First-principles data

ScWAs3 [Pmn21] was studied in r2SCAN+rVV10, where its density equals 8.29 g/cm³, its energy above competing phases equals 126 meV/atom, its cohesive energy equals 4.93 eV/atom and its states at Fermi level equals 0.20 per eV per atom.

tetragonal ThFe₂As₂ [I4/mmm, no. 139] was studied in DFT-r2SCAN, where its density equals 8.98 g/cm³, its energy above competing phases equals 104 meV/atom, its cohesive energy equals 4.86 eV/atom and its states at Fermi level equals 0.33 per eV per atom.

Within DFT-r2SCAN, MnInAs [P4/nmm] is found to have a density of 5.71 g/cm³, an energy above competing phases of 112 meV/atom, a cohesive energy of 3.05 eV/atom and a states at Fermi level of 0.20 per eV per atom.

orthorhombic TiAuP [Pnma, no. 62] was studied in r2SCAN+rVV10, where its density equals 9.46 g/cm³, its energy above competing phases equals 310 meV/atom, its cohesive energy equals 4.67 eV/atom and its states at Fermi level equals 0.20 per eV per atom.

Mn2Ni3Si3 [Im-3m] was studied in DFT-r2SCAN, where its density equals 6.48 g/cm³, its energy above competing phases equals 180 meV/atom, its cohesive energy equals 4.64 eV/atom and its states at Fermi level equals 0.48 per eV per atom.

orthorhombic K₂Fe₂Cl₇ [Imma, no. 74] was studied in r2SCAN+U+rVV10, where its density equals 2.60 g/cm³ and its energy above competing phases equals 48 meV/atom.

Within DFT-r2SCAN, monoclinic Y₂In₃N₅ [P2/m, no. 10] is found to have a density of 6.49 g/cm³, an energy above competing phases of 154 meV/atom and a cohesive energy of 4.63 eV/atom.

tetragonal BaAg₂SiS₄ [I4̄2m, no. 121] was studied in r2SCAN+rVV10, where its density equals 4.68 g/cm³, its energy above competing phases equals -25 meV/atom and its cohesive energy equals 4.28 eV/atom.

BiSbS [P3m1] was studied in r2SCAN+rVV10, where its density equals 7.00 g/cm³, its energy above competing phases equals 31 meV/atom, its cohesive energy equals 3.03 eV/atom and its states at Fermi level equals 0.05 per eV per atom.

Within DFT-r2SCAN, tetragonal FeAlTeO₆ [P4̄2₁m, no. 113] is found to have a density of 5.55 g/cm³, an energy above competing phases of 12 meV/atom and a cohesive energy of 4.95 eV/atom.

monoclinic TlAgS₂ [P2/c, no. 13] was studied in DFT-r2SCAN, where its density equals 6.08 g/cm³, its energy above competing phases equals 64 meV/atom and its cohesive energy equals 2.88 eV/atom.

monoclinic lithium cuprate [C2/m, no. 12] was studied in r2SCAN+U, where its density equals 4.00 g/cm³ and its energy above competing phases equals 27 meV/atom. In the lab, Li2CuO2 (Immm) shows a density of 3.68 g/cm³ (single crystal, X-ray diffraction).

Within DFT-r2SCAN, triclinic KTiCd₅ [P1̄, no. 2] is found to have a density of 6.64 g/cm³, an energy above competing phases of 56 meV/atom, a cohesive energy of 1.61 eV/atom and a states at Fermi level of 0.42 per eV per atom.

Within r2SCAN+rVV10, monoclinic W₂O₂I₃ [C2/m, no. 12] (spin polarization neglected) is found to have a density of 7.02 g/cm³, a cohesive energy of 4.72 eV/atom and a states at Fermi level of 0.377 per eV per atom.

monoclinic MgPd₅P₄ [P2₁/c, no. 14] was studied in r2SCAN+rVV10, where its density equals 7.16 g/cm³, its energy above competing phases equals 89 meV/atom, its cohesive energy equals 4.31 eV/atom and its states at Fermi level equals 0.33 per eV per atom.

rhombohedral Th₃Mo₂Os₅ [R3̄m, no. 166] was studied in DFT-r2SCAN, where its density equals 16.29 g/cm³, its energy above competing phases equals 213 meV/atom, its cohesive energy equals 6.97 eV/atom and its states at Fermi level equals 1.05 per eV per atom.

triclinic Ga₃P₄ [P1, no. 1] was studied in r2SCAN+rVV10, where its density equals 3.95 g/cm³, its energy above competing phases equals 26 meV/atom and its cohesive energy equals 3.74 eV/atom.

MgAl2TeSe3 [Pnma] was studied in r2SCAN+rVV10, where its density equals 4.40 g/cm³, its energy above competing phases equals 40 meV/atom and its cohesive energy equals 3.84 eV/atom.

TlYbZnCl7 [P-1] was studied in DFT-r2SCAN, where its density equals 3.89 g/cm³, its energy above competing phases equals 11 meV/atom and its cohesive energy equals 3.11 eV/atom.

trigonal Ba₄Ni₅Ti₄O₂₀ [P3m1, no. 156] was studied in r2SCAN+U, where its density equals 5.70 g/cm³.

Within r2SCAN+rVV10, tetragonal YCu₃Sb₃ [P4/nmm, no. 129] is found to have a density of 7.19 g/cm³, an energy above competing phases of 236 meV/atom, a cohesive energy of 3.76 eV/atom and a states at Fermi level of 0.37 per eV per atom.

Within DFT-r2SCAN, hexagonal CuHfO₃ [P6₃/mmc, no. 194] is found to have a density of 7.41 g/cm³, an energy above competing phases of 319 meV/atom, a cohesive energy of 6.03 eV/atom and a states at Fermi level of 0.32 per eV per atom.

Within DFT-r2SCAN, AgAsO3 [C2/c] is found to have a density of 5.36 g/cm³, an energy above competing phases of 39 meV/atom and a cohesive energy of 3.80 eV/atom.

rhombohedral HoB₃O₆ [R3̄, no. 148] was studied in r2SCAN+rVV10, where its density equals 4.48 g/cm³ and its energy above competing phases equals 139 meV/atom.

Within r2SCAN+rVV10, monoclinic Zn₃CoTe₅ [P2₁, no. 4] is found to have a density of 6.25 g/cm³, an energy above competing phases of 55 meV/atom and a states at Fermi level of 0.10 per eV per atom.

orthorhombic Ga₂TiO₂ [C222₁, no. 20] was studied in DFT-r2SCAN, where its density equals 5.05 g/cm³, its energy above competing phases equals 180 meV/atom, its cohesive energy equals 5.02 eV/atom and its states at Fermi level equals 0.15 per eV per atom.

Within DFT-r2SCAN, tetragonal Ba₃Ru₂O₇ [I4/mmm, no. 139] is found to have a density of 6.99 g/cm³, an energy above competing phases of 10 meV/atom, a cohesive energy of 5.41 eV/atom and a states at Fermi level of 0.17 per eV per atom.

rhombohedral Hf₂SnO₅ [R3m, no. 160] was studied in r2SCAN+rVV10, where its density equals 9.04 g/cm³, its energy above competing phases equals 207 meV/atom and its cohesive energy equals 6.94 eV/atom.

Within r2SCAN+rVV10, orthorhombic TlTiF₅ [Pnma, no. 62] is found to have a density of 5.24 g/cm³, an energy above competing phases of -11 meV/atom and a cohesive energy of 4.93 eV/atom.

Within r2SCAN+U+rVV10, Pb2TiO3 [Pm] is found to have a density of 8.52 g/cm³, an energy above competing phases of 117 meV/atom and a states at Fermi level of 0.10 per eV per atom.

Within r2SCAN+rVV10, tetragonal Zn₃AlSb₃ [P4₂/nmc, no. 137] is found to have a density of 5.38 g/cm³, an energy above competing phases of 59 meV/atom, a cohesive energy of 2.49 eV/atom and a states at Fermi level of 0.04 per eV per atom.

CdUO4 [Cmmm] (no spin) was studied in DFT-r2SCAN, where its density equals 8.05 g/cm³ and its cohesive energy equals 5.64 eV/atom.